Calculations on O_i point defect near the SiO2-on-Si3N4 interface (2.4 Å into the amorphous Si3N4 from interface 1, bonded to 2 Si at charge 0, bonded to 2 Si at charge -2) with r2SCAN (remark: one site in one model; shallow levels aren't counted) yield a stable charge with the Fermi level at the VBM of amorphous Si3N4 of 0.00 e and a stable charge with the Fermi level at the CBM of amorphous Si3N4 of -2 e.